DFT results

Compound; Symmetry; Case; Functional; Electron affinity [eV]
CuS2Y; Pnma; (100)-oriented surface, thickness t = 19.9 Å; PBEsol; 3.93
GaMoO4F; P4/nmm; (001) surface, 8.0 Å film; r2SCAN; 4.82
Cl6CrRbV; -; slab cut parallel to the (11-20) plane, approximately 9 Å thick, with Br on the outermost Cl sites; HSE06; 5.34
AuBiSr2; Fm-3m; (110)-oriented surface, thickness t = 11.1 Å; r2SCAN; 2.78